## Ti4MoBi [C2/m], (010) surface, 6.8 Å film
PBEsol results
D(E) averaged from about 0.2 eV below to about 0.2 eV above E_F: 1.268 states/eV per atom

## Au5In2Sb2 [P-3m1]
r²SCAN results
D(E) averaged from about 0.2 eV below to about 0.2 eV above E_F: 0.406 states/eV per atom

## Fe1 O2 Pt1, (11-20) film, about 8 Å thick (on the ordered crystal's own axes), with Cr for the outermost Fe
HSE06 results
D(E) averaged from about 0.2 eV below to about 0.2 eV above E_F: 0.060 states/eV per atom
near-E_F spin polarization: 37.67 %
max. atomic spin moment m_s: 2.515 Bohr magnetons

## IrNi2 [I4/mmm], (001) surface, 15.4 Å film
rVV10 results
D(E) averaged from about 0.2 eV below to about 0.2 eV above E_F: 1.748 states/eV per atom

## Ge1 V5 [Cmmm]
optB88-vdW results
D(E) averaged from about 0.2 eV below to about 0.2 eV above E_F: 0.966 states/eV per atom

## Pd3Cu, (0001) film, about 9 Å thick, with Zn for the outermost Cu
PBEsol results
remark: doubtful
D(E) averaged from about 0.2 eV below to about 0.2 eV above E_F: 1.044 states/eV per atom

## Rh2 Y2 Zn1 [C2/c]
r2SCAN+rVV10 results
D(E) averaged from about 0.2 eV below to about 0.2 eV above E_F: 0.494 states/eV per atom

## RbMnSe2 [I-4m2]
HSE06 results
D(E) averaged from about 0.2 eV below to about 0.2 eV above E_F: 0.298 states/eV per atom
near-E_F spin polarization: 100 %
max. atomic spin moment m_s: 4.186 Bohr magnetons

## Ag3 Au3 In2 [P3m1], (11-20) facet, 7.4 Å film
PBEsol results
D(E) averaged from about 0.2 eV below to about 0.2 eV above E_F: 0.311 states/eV per atom

## Ir1 La2 [P-3m1]
MGGAC results
D(E) averaged from about 0.2 eV below to about 0.2 eV above E_F: 0.777 states/eV per atom
average Fermi velocity: 3.949 10⁵ m/s

## Co1 Ga1 Y1 [P-62m], (10-10) facet, 6.0 Å film
HSE12s results
D(E) averaged from about 0.2 eV below to about 0.2 eV above E_F: 0.426 states/eV per atom

## Mn1 S2 [R-3m]
rMS-RPBEl results
D(E) averaged from about 0.2 eV below to about 0.2 eV above E_F: 0.137 states/eV per atom
near-E_F spin polarization: -10.01 %
max. atomic spin moment m_s: 2.963 Bohr magnetons
measured: Mn1 S2 (Pa-3): ordered moment 5 μB (for Mn, 4.2 K)

## S1 Ta2 [P4/nmm]
r2SCAN+SOC results
D(E) averaged from about 0.2 eV below to about 0.2 eV above E_F: 0.462 states/eV per atom

## Ag1 Rh2 Sn4 [R-3m], (10-11) facet, 10.9 Å film
TM results
D(E) averaged from about 0.2 eV below to about 0.2 eV above E_F: 0.644 states/eV per atom

## Fr1 O4 Rb1 [C2/m], (010) facet, 8.5 Å film
PBEsol results
D(E) averaged from about 0.2 eV below to about 0.2 eV above E_F: 1.839 states/eV per atom

## Cu1 In1 Mg4 [C2/c], (001) facet, 9.9 Å film
HSE06 results
D(E) averaged from about 0.2 eV below to about 0.2 eV above E_F: 0.360 states/eV per atom

## Ag1 La3 Mg2 [P4/mmm], (101) facet, 11.0 Å film
r²SCAN results
D(E) averaged from about 0.2 eV below to about 0.2 eV above E_F: 0.991 states/eV per atom

## Sn4 Sr1 [Cmcm], (110) facet, 18.3 Å film
r²SCAN results
remark: doubtful
D(E) averaged from about 0.2 eV below to about 0.2 eV above E_F: 0.469 states/eV per atom

## Mo5 Nb6 Rh1 [Immm], (001) facet, 20.3 Å film
LDA results
D(E) averaged from about 0.2 eV below to about 0.2 eV above E_F: 0.760 states/eV per atom

## Ag1 Mg4 Y1 [Pmma], (001) facet, 22.9 Å film
r²SCAN results
D(E) averaged from about 0.2 eV below to about 0.2 eV above E_F: 0.552 states/eV per atom

## Se2 Sn1 Ta1 [P-6m2], (11-20) facet, 8.5 Å film
r2SCAN-L results
D(E) averaged from about 0.2 eV below to about 0.2 eV above E_F: 0.360 states/eV per atom

## C1 Hf2 Si1 [P6₃/mmc], (11-20) facet, 8.1 Å film
r²SCAN results
remark: doubtful
D(E) averaged from about 0.2 eV below to about 0.2 eV above E_F: 0.530 states/eV per atom

## SrZnGa2 [Cmcm], (110) surface, 8.5 Å film
BEEF-vdW results
D(E) averaged from about 0.2 eV below to about 0.2 eV above E_F: 0.387 states/eV per atom

## Sc3 Se1, (001) film, about 8 Å thick, with In for the outermost Sc
LDA results
D(E) averaged from about 0.2 eV below to about 0.2 eV above E_F: 0.809 states/eV per atom

## SrVCoP2 [I-4m2], (100) surface, 3.8 Å film
WC results
D(E) averaged from about 0.2 eV below to about 0.2 eV above E_F: 1.060 states/eV per atom
near-E_F spin polarization: -2.24 %
max. atomic spin moment m_s: 1.735 Bohr magnetons

## Co2 Cu2 Pt1 [Immm], (110) facet, 8.4 Å film
PBEsol results
D(E) averaged from about 0.2 eV below to about 0.2 eV above E_F: 0.917 states/eV per atom
near-E_F spin polarization: -58.65 %
max. atomic spin moment m_s: 1.770 Bohr magnetons

## Ni5 Pt6 Si1 [Cmmm], (010) facet, 17.3 Å film
LDA results
D(E) averaged from about 0.2 eV below to about 0.2 eV above E_F: 1.489 states/eV per atom
near-E_F spin polarization: -41.11 %
max. atomic spin moment m_s: 0.693 Bohr magnetons

## Cu3 Pt1 [P6₃/mmc], (0001) facet, 6.3 Å film
BLYP results
D(E) averaged from about 0.2 eV below to about 0.2 eV above E_F: 0.370 states/eV per atom

## Ti2NbPd8 [C2/m], (001) surface, 6.0 Å film
PBEsol results
D(E) averaged from about 0.2 eV below to about 0.2 eV above E_F: 0.655 states/eV per atom

## Ni13 V2 [P-1], (100) facet, 8.5 Å film
HSE06 results
D(E) averaged from about 0.2 eV below to about 0.2 eV above E_F: 0.482 states/eV per atom

## Hf1 Mo1 Se8 Sn2 [C2/m], sheet, 2 layers
r²SCAN results
remark: not the ground state
D(E) averaged from about 0.2 eV below to about 0.2 eV above E_F: 0.315 states/eV per atom
near-E_F spin polarization: 61.55 %
max. atomic spin moment m_s: 1.579 Bohr magnetons

## Rh2 Sn2 Sr1 [I4/mmm], (101) facet, 8.2 Å film
MS-PBEl results
D(E) averaged from about 0.2 eV below to about 0.2 eV above E_F: 0.478 states/eV per atom